formula; symmetry; method; result
HfSiTe; P4/nmm, no. 129; r²SCAN; "E_coh per atom 5.22 eV per atom; DOS at E_F 0.223 per eV per atom"
Ta3GaGe4As; C2, no. 5; r²SCAN; "D_calc 11.24 g/cc; energy above the convex hull of competing phases 105 meV per atom; E_coh per atom 5.23 eV per atom; DOS at E_F 0.39 per eV per atom"